formula, symmetry, functional, result
C8H20AgBiI5N, P-1, r2SCAN+rVV10 shifted to the HSE06 gap, RI (long-wavelength limit) 2.04; optical permittivity ε_opt 4.16; refractive index at 589 nm 2.16; Δn(λ → ∞) 0.037; refractive-index anisotropy at 589 nm 0.057; Abbe value 11
YFeSbO6, P312, r2SCAN+U, per-atom electron population of the occupied Sb(5p) states 1.0; centroid of the occupied Sb 5p PDOS (E_VBM = 0) -4.75 eV; per-atom electron population of the occupied O(2p) states 5.0; centroid of the occupied O 2p PDOS (E_VBM = 0) -2.72 eV
VFe2Ni6, C2/m, DFT (r2SCAN), net magnetic moment μ 0.88 μB/atom
K2FePt2O6, C2/m, hybrid DFT (HSE06), theoretical energy gap 1.72 eV
Y2MgGa2, P4/mbm, DFT (r2SCAN), mean atomic volume 23.3 Å3/atom
KLi2Ga2Ge2, R-3m, DFT (r2SCAN), worst-axis ρ_0λ 79.9 ×10⁻¹⁶ Ω m²
W3Mo, Cmmm, DFT (r2SCAN), average interband contribution to Im(ε) in the 800–2500 nm range 20
magnesium titanate, P-1, DFT (r2SCAN), elastic stiffness constant C11 201 GPa; elastic stiffness constant C12 56.0 GPa; elastic stiffness constant C13 60.1 GPa; elastic stiffness constant C22 140 GPa; elastic stiffness constant C23 43.8 GPa; elastic stiffness constant C33 93.1 GPa